Computed values

Mg5RhAg (space group P4/mmm) by r2SCAN -> (ρλ)_max (worst transport axis) 14.7 ×10⁻¹⁶ Ω m²
Hf3Ni2Ru (space group P4/mmm) by r2SCAN -> reflectivity (450 nm) 40 %, reflectivity (550 nm) 45 %, reflectivity (633 nm) 48 %, reflectivity (650 nm) 50 %
Nb<sub>12</sub>Sn<sub>3</sub>Bi (space group Pmmm, #47) by r2SCAN -> interband contribution to ε<sub>2</sub> at 0.5 eV 77, interband contribution to ε<sub>2</sub> at 0.75 eV 51, interband contribution to ε<sub>2</sub> at 1 eV 36, interband contribution to ε<sub>2</sub> at 1.25 eV 38, interband contribution to ε<sub>2</sub> at 1.5 eV 35, interband contribution to ε<sub>2</sub> at 2 eV 26
CuAuSi<sub>2</sub> (space group P2/m, #10) by r2SCAN -> average net Bader charge per Cu atom 0.10 e, average net Bader charge per Au atom -0.80 e, average net Bader charge per Si atom 0.35 e
CrPS4 (space group C2/m) by r2SCAN+rVV10 shifted to the HSE06 gap -> RI (λ = 589 nm, ⊥ ab plane) 2.51, real part of the refractive index for E ∥ b at 589 nm 2.95, refractive index n<sub>a</sub> at 589 nm 3.01
Ba<sub>2</sub>(OH)<sub>2</sub>IBr (space group P3m1, #156) by r2SCAN -> shortest O–H distance 0.97 angstrom, shortest Ba–O distance 2.68 angstrom, shortest H–Br distance 3.12 angstrom, shortest H–I distance 3.25 angstrom
C<sub>10</sub>H<sub>7</sub>F<sub>2</sub>MnO<sub>2</sub> (space group P-1, #2) by r2SCAN+rVV10 -> bulk modulus 13 GPa
Ca<sub>2</sub>InSi<sub>2</sub> (space group P4/mbm, #127) by r2SCAN -> mean atomic volume 23.1 Å3/atom
Tl<sub>2</sub>MoCl<sub>6</sub> (space group I4/mmm, #139) by r2SCAN+U+rVV10 -> Mo spin moment magnitude (with SOC) 1.42 μB
Pd<sub>8</sub>AgGa<sub>2</sub> (space group C2/m, #12) by r2SCAN -> interband contribution to ε<sub>2</sub> at 0.5 eV 75, interband contribution to ε<sub>2</sub> at 0.75 eV 49, interband contribution to ε<sub>2</sub> at 1 eV 35, interband contribution to ε<sub>2</sub> at 1.25 eV 27, interband contribution to ε<sub>2</sub> at 1.5 eV 22, interband contribution to ε<sub>2</sub> at 2 eV 17
SrMgPd<sub>2</sub>Ga<sub>2</sub> (space group P-3m1, #164) by r2SCAN -> interband contribution to ε<sub>2</sub> at 3 eV 5.6, interband contribution to ε<sub>2</sub> at 5 eV 4.9
Mn3Pd2Te8 (space group C2/m) by r2SCAN+rVV10 -> average net Bader charge per Mn atom 0.87 e, average net Bader charge per Pd atom -0.08 e, average net Bader charge per Te atom -0.31 e
RbPaAs2O6 (space group R-3) by r2SCAN -> shortest As–O distance 1.76 angstrom, shortest Pa–O distance 2.18 angstrom, shortest Rb–O distance 3.11 angstrom
Y10Bi3Sb3 (space group P-62m) by r2SCAN+rVV10 -> yttrium 4d occupation number per atom 2.2, occupied Y 4d band center relative to the Fermi level -1.94 eV, bismuth 6s occupation number per atom 1.6, occupied Bi 6s band center relative to the Fermi level -11.69 eV, bismuth 6p occupation number per atom 3.7, occupied Bi 6p band center relative to the Fermi level -3.22 eV
Ba<sub>2</sub>MgAl<sub>2</sub>Sb<sub>4</sub> (space group C2/m, #12) by r2SCAN+rVV10 shifted to the HSE06 gap -> long-wavelength limit of the optical refractive index n<sub>∞</sub> 3.53, electronic contribution to the dielectric constant 12.5, n(589 nm) 3.97, long-wavelength Δn 0.144, optical anisotropy Δn (589 nm) 0.340, photon energy hν at the 1 per micron onset of direct absorption 0.97 eV
Rb2Cu2NpTe4 (space group C2/m) by r2SCAN+rVV10 -> energy above the convex hull 3 meV atom⁻¹, E<sub>coh</sub> per atom 3.67 eV per atom, mass per unit volume 6.20 g/cm^3, formation energy E<sub>f</sub> calculated with spin–orbit coupling (SOC) -0.900 eV per atom